{"compound": "α-cristobalite SiO2(101) with 2.4 OSiMe3 and 2.4 OH per nm²", "system": "band of the rock of CH3 bonded to Si (mixed with the antisymmetric Si-C stretch of CH3 bonded to Si; skeletal bend at Si bonded to three C and O; the 2nd highest in wavenumber of 3 such; 8 modes per cell), 1.6 nm² cell", "method": "DFT-PBEsol", "remark": "such values missed their lab check in r2SCAN+rVV10; one of several forms of this termination", "harmonic vibrational frequency (intensity-weighted average) [1/cm]": 741}
{"compound": "2×1-reconstructed (100) face of silicon with each row consisting of identically oriented NH2–Si–Si–H dimers", "system": "band of the bend of NH bonded to two Si (the higher in wavenumber of 2 such; one mode per cell) at the reacting site after the step N-H* + SiMe3(NMe2) → N-SiMe3* + HNMe2, A_cell = 1.2 nm²", "method": "r2SCAN+rVV10", "remark": "the product may have lower forms", "band position (harmonic approximation) [1/cm]": 1242}
{"compound": "β-Si3N4(0001) with 6.0 NH2 and 6.0 NH per nm²", "system": "band of the antisymmetric Si-N stretch of NH bonded to two Si (mixed with the bend of NH bonded to two Si; one mode per cell) at the reacting site after the step N-H* + MoF6 → N-MoF5* + HF, 1.5 nm² cell", "method": "rev-vdW-DF2", "remark": "such values missed their lab check in r2SCAN+rVV10; the product may have lower forms; less sure, as it couples to atoms that were held", "band position (harmonic approximation) [1/cm]": 916}